Computed values

WSeCl4 [P-1] | r2SCAN+D3(BJ)-ATM (remark: doubtful) | harmonic mean of the directional hole effective masses: 2.103 m0
CsRbKBi [F$\bar{4}$3m] | LDA (VWN) (remark: doubtful: the gap is so narrow that the bands may be inverted) | harmonic mean of the directional hole effective masses: 0.652 m0
CsNO$_3$ (caesium nitrate) [R3m] | DFT-PBEsol (remark: doubtful) | harmonic mean of the directional hole effective masses: 7.248 m0
Ca$_2$SbI [R$\bar{3}$m] | revTPSS | harmonic mean of the directional hole effective masses: 0.491 m0
Cd$_2$Zn$_5$Te$_7$ [R3m] | vdW-DF | harmonic mean of the directional hole effective masses: 0.226 m0
ordered Na$_{0.5}$Li$_{0.5}$SnBr$_3$ [R3] | DFT-PBEsol | harmonic mean of the directional hole effective masses: 0.802 m0 | shear modulus (VRH average): 5.06 GPa | Young's modulus E in the Hill approximation: 13.87 GPa | elastic constant C$_{11}$: 23.37 GPa | elastic constant C$_{12}$: 16.41 GPa
ordered CaI$_{0.5}$Cl$_{1.5}$ [Cm] | r2SCAN+rVV10 (remark: doubtful) | harmonic mean of the directional hole effective masses: 1.082 m0
Ag3VS3Se [R3m] | DFT-PBEsol | harmonic mean of the directional hole effective masses: 0.650 m0 | shear modulus (VRH average): 11.74 GPa | Young's modulus E in the Hill approximation: 31.04 GPa | elastic constant C$_{11}$: 45.90 GPa | elastic constant C$_{12}$: 20.96 GPa